GaN, Al-on-Ga substitution paired with a F-on-N substitution (Al_Ga–F_N), charge +1, spin 1/2, about Cs symmetry, nucleus: N with 4 Ga at 1.94 Å, 1.94 Å from the atom with the most spin by r2SCAN on HSE06 geometries (remark: this charge is never the stable one) → ¹⁴N NQCC -0.12 MHz, net spin within the atom's Voronoi cell 0.081 electrons
AlN, interstitial N paired with interstitial N (N_i–N_i), charge -1, spin 1/2, about C1 symmetry, nucleus: N with 2 N at 1.33 to 1.43 Å and 2 Al at 1.80 to 2.04 Å, part of the defect, 1.33 Å from the atom with the most spin by r2SCAN on HSE06 geometries → ¹⁴N NQCC 4.21 MHz, net spin within the atom's Voronoi cell 0.207 electrons
sinoite (Si2N2O), Al-on-Si substitution paired with antisite N on the O sublattice (Al_Si–N_O), charge 0, spin 1, about C1 symmetry, nucleus: N with 2 Si at 1.69 Å and 1 Al at 1.79 Å, 2.89 Å from the atom with the most spin, mean of 2 alike by DD-PBE0 on HSE06 geometries (remark: the sign means little, as η is near 1) → ¹⁴N NQCC -1.35 MHz
monoclinic HfO2 in P21/c, Sn on Hf's site next to interstitial N, charge 0, spin 1/2, about C1 symmetry, nucleus: N with 1 O at 1.32 Å, 1 Sn at 2.09 Å and 2 Hf at 2.25 to 2.41 Å, part of the defect and with the most spin by r2SCAN on HSE06 geometries (remark: the sign means little, as η is near 1) → ¹⁴N NQCC 4.05 MHz
h-BN, antisite B on the N sublattice paired with a Be-on-B substitution (B_N–Be_B), at the measured lattice, charge 0, spin 1/2, about Cs symmetry, nucleus: N with 3 B at 1.45 to 1.47 Å, 2.51 Å from the atom with the most spin, mean of 2 alike by PBEsol on HSE06 geometries (remark: the sign means little, as η is near 1) → ¹⁴N NQCC 0.20 MHz
β-Si3N4 in P63/m, Pd on Si's site, charge -2, spin 1, about Cs symmetry, nucleus: N with 3 Si at 1.74 to 1.76 Å, 3.0 Å from the atom with the most spin by r2SCAN on HSE06 geometries → ¹⁴N NQCC -2.23 MHz, net spin within the atom's Voronoi cell 0.035 electrons
ZrHfO4 in Pc, C-on-O substitution paired with a N-on-O substitution (C_O–N_O), polar orthorhombic phase, Hf and Zr in alternate (001) planes, charge 0, spin 1/2, on the O site with 2 Hf and 2 Zr at a mean 2.19 Å and the O site with 2 Hf and 2 Zr at a mean 2.19 Å, about C1 symmetry, nucleus: N with 1 C at 1.43 Å, 2 Zr at 2.15 to 2.17 Å and 2 Hf at 2.41 to 2.56 Å, part of the defect, 1.43 Å from the atom with the most spin by PBEsol on HSE06 geometries (remark: the sign means little, as η is near 1) → ¹⁴N NQCC -2.51 MHz
bixbyite Y2O3, Hf-on-Y substitution paired with a N-on-O substitution (Hf_Y–N_O), charge +1, spin 1/2, on the Y site with 6 O at a mean 2.28 Å, about C1 symmetry, nucleus: N with 1 Hf at 2.14 Å and 3 Y at 2.40 to 2.50 Å, part of the defect and with the most spin by r2SCAN on HSE06 geometries → ¹⁴N NQCC 5.94 MHz, net spin within the atom's Voronoi cell 0.832 electrons
anatase TiO2 in I41/amd, N on O's site next to Y on Ti's site, charge -1, spin 1/2, about C2v symmetry, nucleus: N with 2 Ti at 1.97 Å and 1 Y at 2.34 Å, part of the defect and with the most spin by r2SCAN on HSE06 geometries (remark: this charge is never the stable one) → ¹⁴N NQCC 5.64 MHz, net spin within the atom's Voronoi cell 0.841 electrons
α-Al2O3 in R-3c, N-on-O substitution paired with a Si-on-Al substitution (N_O–Si_Al), charge +1, spin 1/2, about C1 symmetry, nucleus: N with 1 Si at 1.80 Å and 3 Al at 1.93 to 2.16 Å, part of the defect and with the most spin by r2SCAN on HSE06 geometries → ¹⁴N NQCC 5.53 MHz, net spin within the atom's Voronoi cell 0.799 electrons